DFT results

r2SCAN ΔSCF on r2SCAN+rVV10 geometries gives a surface Ti atom (bonded to 8 Si, and to N of the adsorbate; 0.1 Å below the adsorbate-free surface's top heavy atom) beside adsorbed atomic N on bare C54-TiSi2(001) (coverage 0.64 per nm²) (remark: its lab check passed, but had no case like this; the thin slab distorts; the surface is metastable, as it has a lower form) a binding energy offset of the titanium 2p3/2 photoemission peak from the substrate's own peak of 0.52 eV, an initial-state contribution to the substrate-referenced titanium 2p3/2 binding-energy shift of 0.91 eV and a Ti 2p3/2 core-level shift from the substrate line (final-state part only) of -0.39 eV. RPBE ΔSCF on r2SCAN+rVV10 geometries predicts that a surface Ti atom (bonded to 5 N, and to Cl of the adsorbate; 0.1 Å below the adsorbate-free surface's top heavy atom; one of 2 alike) beside reacted SiH2Cl2 (split into ClH2Si (on Ti) and Cl (on Ti)) on clean TiN(100) surface (coverage 0.86 per nm²) (remark: its lab check passed, but had no case like this; other products may be lower) has a binding energy offset of the titanium 2p3/2 photoemission peak from the substrate's own peak of 0.20 eV.